Computed values

binary-encounter-Bethe (BEB) theory on G0W0 levels//ωB97X-D3(BJ) gives gaseous AlCpCl2 (name: dichloro(cyclopentadienyl)aluminium) (remark: not checked against measurements) an electron ionization (EI) cross-section peak energy of 69 eV.